First-principles data

Tl₂PbBr₄ (space group C2/m, no. 12), -3.6% uniaxial strain along [100] by GLLB-SC → hole mass (harmonic mean over directions) 0.556 m_e
Au2Pb (space group Fm-3m) by AM05 → formation energy 0.26 eV per atom; vs observed: Au2Pb (MgCu2 type (C15), Fd-3m): formation enthalpy = -0.0043 eV/atom (298 K)
Cs₂PdO₂ (space group Immm, no. 71) by PBEsol → lowest optical phonon at the zone centre (negative if imaginary) 52.04 cm⁻¹
HMnOI (space group Pmc2₁, no. 26), -3% biaxial strain in the (010) plane by CHGNet 0.3.0 (machine-learned potential) → volume 17.8 Å³ per atom